DFT results

compound & space group & case & method & calculated VBM–CBM gap [eV] \\
\hline
LiLa2Sn6 & Cmm2 & no spin & r²SCAN & 0.00 \\
orthorhombic perovskite ScCrO$_{3}$ & - & - & HSE06 & 4.34 \\
FeIr$_{6}$Ga$_{5}$ & Immm & - & r²SCAN & 0.00 \\
Ti$_{2}$Si$_{2}$O$_{7}$ & C2/m & - & r²SCAN & 1.06 \\